formula & space group & method & m$_{e}$* [mₑ] \\
\hline
monoclinic K$_{2}$SmTmTe$_{4}$ & P2/m, monoclinic & r2SCAN+rVV10 & 0.51 \\